According to HSE06 on r²SCAN geometries, an O atom (bonded to 1 In, 1 Ga and 1 Zn; 2.72 Å from the defect) at interstitial H (charge -1; as a hydroxyl; nearest metals Zn at 2.3 Å, In at 2.5 Å, In at 2.6 Å, In at 2.7 Å and In at 2.9 Å) in InGaZnO₄ quenched into the amorphous state at 270 K ps⁻¹ (remark: such values missed their lab check; a learned potential made the glass; metals trap two of the electrons, and in HSE06 such forms are almost never as stable as charge +1) has a C_Q(¹⁷O) of 4.24 MHz.

According to r²SCAN, an O atom (bonded to 3 In and 1 Ga; 2.69 Å from the defect) at an O vacancy holding one H (charge +1; as H on metal; the missing O was bonded to 1 In and 2 Ga; nearest metals Ga at 1.8 Å, Ga at 2.2 Å, In at 2.3 Å, In at 3.2 Å and Ga at 3.2 Å) in amorphous In-Ga mixed oxide with a molar In-to-Ga ratio of 3:1 (remark: such values missed their lab check; a learned potential made the glass) has a C_Q(¹⁷O) of -2.97 MHz and an electric field gradient asymmetry parameter of 0.46.

At the r²SCAN with semicore states level, an O atom (bonded to 1 In, 2 Ga and 1 Zn at 1.87 to 2.43 Å) in amorphous 2:2:1 indium-gallium-zinc oxide (defect-free, melt-quenched sample 6) (remark: such values missed their lab check; a learned potential made the glass; the sign means little, as η is near 1) shows a C_Q(¹⁷O) of -3.39 MHz.

According to HSE06 on r²SCAN geometries, an O atom (bonded to 1 In and 4 Zn; 3.11 Å from the defect) at an O vacancy holding one H (charge -1; as H on metal; the missing O was bonded to 1 In and 3 Zn; nearest metals Zn at 1.5 Å, Zn at 1.7 Å, Zn at 1.8 Å, Zn at 2.6 Å and Zn at 2.9 Å) in amorphous In-Zn oxide (In:Zn = 1:3) (remark: such values missed their lab check; a learned potential made the glass; metals trap two of the electrons, and in HSE06 such forms are almost never as stable as charge +1) has a C_Q(¹⁷O) of 2.06 MHz.

According to LAK on r²SCAN geometries, an O atom (bonded to 2 In and 1 Ga; 2.20 Å from the defect) at interstitial H (charge -1; as a hydroxyl; nearest metals Ga at 2.4 Å, Zn at 2.7 Å, Ga at 2.9 Å, In at 3.1 Å and In at 3.2 Å) in amorphous 1:3:2 indium-gallium-zinc oxide (remark: such values missed their lab check; a learned potential made the glass; metals trap two of the electrons, and in HSE06 such forms are almost never as stable as charge +1; includes a lasting rearrangement of the glass) has a C_Q(¹⁷O) of 5.22 MHz.

At the LAK on r²SCAN geometries level, an O atom (bonded to 1 Ga and 3 Zn; 3.62 Å from the defect) at interstitial H (charge -1; as H on metal; nearest metals Ga at 1.5 Å, Ga at 2.3 Å, Zn at 2.5 Å, Zn at 3.0 Å and Ga at 3.1 Å) in amorphous 1:1:4 indium-gallium-zinc oxide (remark: such values missed their lab check; a learned potential made the glass; usually not the lowest form at this charge) shows a C_Q(¹⁷O) of -2.73 MHz.

According to LAK on r²SCAN geometries, an O atom (bonded to 1 In and 3 Zn; 3.55 Å from the defect) at interstitial H (charge +1; as a hydroxyl; nearest metals Zn at 2.4 Å, Zn at 2.4 Å, Zn at 2.6 Å, Zn at 2.7 Å and Zn at 2.7 Å) in amorphous In-Zn mixed oxide with a molar In-to-Zn ratio of 1:5 (remark: such values missed their lab check; a learned potential made the glass) has a C_Q(¹⁷O) of 1.82 MHz.

According to r²SCAN with semicore states, an O atom (bonded to 2 In and 1 Zn at 1.90 to 2.22 Å) in amorphous 2:1:2 indium-gallium-zinc oxide (defect-free, melt-quenched sample 4) (remark: such values missed their lab check; a learned potential made the glass; the sign means little, as η is near 1) has a C_Q(¹⁷O) of 5.49 MHz.

According to LAK on r²SCAN geometries, an O atom (bonded to 1 In, 1 Ga and 2 Zn; to 1 In, 1 Ga and 1 Zn without the defect; 2.77 Å from the defect) at an O vacancy holding two H (charge +2; as one H on metal and a hydroxyl; the missing O was bonded to 1 In, 1 Ga and 2 Zn; nearest metals Zn at 1.7 Å, Ga at 2.0 Å, Zn at 2.1 Å, In at 3.0 Å and Ga at 3.4 Å) in amorphous 3:1:2 indium-gallium-zinc oxide (remark: such values missed their lab check; a learned potential made the glass; includes a lasting rearrangement of the glass) has a C_Q(¹⁷O) of -2.40 MHz.

At the LAK on r²SCAN geometries level, an O atom (bonded to 3 In and 1 Zn; 3.78 Å from the defect) at interstitial H (charge -1; as H on metal; nearest metals In at 1.8 Å, In at 2.1 Å, Zn at 2.3 Å, In at 3.2 Å and In at 3.3 Å) in amorphous 5:1:3 indium-gallium-zinc oxide (remark: such values missed their lab check; a learned potential made the glass; usually not the lowest form at this charge; includes a lasting rearrangement of the glass) shows a C_Q(¹⁷O) of 1.54 MHz.

At the r²SCAN level, an O atom (bonded to 3 Ga at 1.83 to 2.05 Å) in amorphous Ga₂O₃ (defect-free, melt-quenched sample 3) (remark: such values missed their lab check; a learned potential made the glass; the sign means little, as η is near 1) shows a C_Q(¹⁷O) of -2.54 MHz and an electric field gradient asymmetry parameter of 0.95.

According to HSE06 on r²SCAN geometries, an O atom (bonded to 1 In, 1 Ga and 2 Zn at 1.88 to 2.37 Å) in amorphous 2:1:1 indium-gallium-zinc oxide (defect-free, melt-quenched sample 6) (remark: such values missed their lab check; a learned potential made the glass) has a C_Q(¹⁷O) of 2.88 MHz.

At the r²SCAN with semicore states level, an O atom (bonded to 2 In and 2 Zn at 1.96 to 2.21 Å) in amorphous In-Ga-Zn oxide (In:Ga:Zn = 4:2:3) (defect-free, quenched sample 2) (remark: such values missed their lab check; a learned potential made the glass) shows a C_Q(¹⁷O) of -2.85 MHz.

At the HSE06 on r²SCAN geometries level, an O atom (bonded to 2 In and 1 Zn; 2.86 Å from the defect) at interstitial H (charge -1; as a hydroxyl; nearest metals In at 2.6 Å, Zn at 2.6 Å, In at 2.7 Å, Zn at 2.7 Å and In at 2.8 Å) in amorphous 5:1:6 indium-gallium-zinc oxide (remark: such values missed their lab check; a learned potential made the glass; the structure isn't a minimum in HSE06; it may ionize in a larger cell; metals trap two of the electrons, and in HSE06 such forms are almost never as stable as charge +1) shows a C_Q(¹⁷O) of 4.86 MHz.

According to LAK on r²SCAN geometries, an O atom (bonded to 4 In; to 3 In without the defect; 3.89 Å from the defect) at an O vacancy holding two H (charge 0; as two H on metals; the missing O was bonded to 3 In and 1 Zn; nearest metals In at 2.1 Å, In at 2.2 Å, Zn at 2.3 Å, In at 3.1 Å and In at 3.2 Å) in amorphous In-Ga-Zn oxide (In:Ga:Zn = 10:1:1) (remark: such values missed their lab check; a learned potential made the glass) has a C_Q(¹⁷O) of 3.41 MHz.

According to HSE06 on r²SCAN geometries, an O atom (bonded to 3 In and 1 Ga; 2.57 Å from the defect) at an O vacancy (charge +2; the missing O was bonded to 2 In and 2 Ga; nearest metals Ga at 2.0 Å, In at 2.4 Å, In at 3.0 Å, Ga at 3.1 Å and In at 3.3 Å) in amorphous In-Ga mixed oxide with a molar In-to-Ga ratio of 1:5 (remark: such values missed their lab check; a learned potential made the glass; includes a lasting rearrangement of the glass; the sign means little, as η is near 1) has a C_Q(¹⁷O) of -3.59 MHz.